Calculated properties

[r²SCAN] low-density amorphous structure of InGaZnO4 at 5.53 grams per cubic centimetre, Zn atom (bonded to 4 O; 3.64 Å from the defect) at an O vacancy (charge 0; the missing O was bonded to 3 In; nearest metals In at 1.8 Å, In at 2.3 Å, In at 2.3 Å, Ga at 3.6 Å and Zn at 3.6 Å) (remark: such values missed their lab check; a learned potential made the glass; the sign means little, as η is near 1): C_Q (e²qQ/h) of ⁶⁷Zn = -33.3 MHz, η (EFG) = 0.98
[HSE06 on r²SCAN geometries] amorphous InGaZnO_x (In/Ga/Zn molar ratio 2/1/2), Zn atom (bonded to 4 O; 3.38 Å from the defect) at an O vacancy holding one H (charge -1; as H on metal; the missing O was bonded to 3 In and 1 Ga; nearest metals Ga at 1.6 Å, In at 2.2 Å, In at 2.4 Å, In at 2.5 Å and Ga at 3.4 Å) (remark: such values missed their lab check; a learned potential made the glass; the structure isn't a minimum in HSE06; it may ionize in a larger cell; metals trap two of the electrons, and in HSE06 such forms are almost never as stable as charge +1; the sign means little, as η is near 1): C_Q (e²qQ/h) of ⁶⁷Zn = -19.2 MHz